Simulation summary

When monoclinic AlInMg2F8 [C2/m] is calculated with r2SCAN shifted to the HSE06 gap, the lowest photon energy with direct absorption coefficient α_dir ≥ 1 μm⁻¹ is 4.85 eV, the calculated E_onset − Eg is 0.20 eV, the lowest photon energy with direct absorption coefficient α_dir ≥ 10 μm⁻¹ is 4.85 eV, the linear absorption coefficient (direct transitions, 589 nm) is 0.00 per μm and the ideal solar conversion efficiency of a 0.5 micron thick PV cell without phonon-assisted absorption is 0.0 %.

When monoclinic CaK3F6 [P21/c] is calculated with r2SCAN, the NN Ca–F separation is 2.22 angstrom and the NN K–F separation is 2.59 angstrom.

When CuS2Br [P21/c] is calculated with HSE06, the calculated minimum direct band gap is 1.75 eV and the calculated band gap including spin-orbit coupling is 1.69 eV.

We ran r2SCAN on orthorhombic Nb3Hf [Immm] and found that its E_f is 0.04 eV atom⁻¹.

When cubic RhMn4Nb [F-43m] is calculated with r2SCAN, the unscreened free-carrier plasma energy ħω_p is 1.85 eV, the energy of the lowest-lying plasmon is 10.12 eV, the αs (opaque sample) is 39 %, the VLT (10 nm film) is 16 % and the absorptive part ε2 of the interband dielectric function averaged from 800 to 2500 nm is 51.

We ran r2SCAN on tetragonal IrDySi3 [I4mm] and found that its electron occupation of the 5d subshell per dysprosium atom is 2.2, its band center ε_5d − EF of occupied Dy states is -3.58 eV, its electron occupation of the 5d subshell per iridium atom is 8.1, its band center ε_5d − EF of occupied Ir states is -4.17 eV, its electron occupation of the 3p subshell per silicon atom is 2.7 and its band center ε_3p − EF of occupied Si states is -4.57 eV.

When triclinic CuTi3Sn2P6O24 [P1] is calculated with r2SCAN+U shifted to the HSE06 gap, the long-wavelength refractive index is 1.78, the optical permittivity ε_opt is 3.19, the index of refraction at 589 nm is 1.81, the long-wavelength refractive-index anisotropy is 0.030, the birefringence at 589 nm is 0.032 and the constringence is 37.

When triclinic Ti2ON2 [P1] is calculated with HSE06, the calculated minimum direct band gap is 2.03 eV and the calculated band gap including spin-orbit coupling is 2.03 eV.